DFT results

Formula  Space group  Theory  Result
TiRh₂Al₃  #123  r2SCAN meta-GGA  nearest-neighbour bond length d(Rh–Al) 2.57 Å; nearest-neighbour bond length d(Ti–Al) 2.82 Å
TaAl₁₄  #136  r2SCAN meta-GGA  average Bader charge of Ta -1.39 e; average Bader charge of Al 0.10 e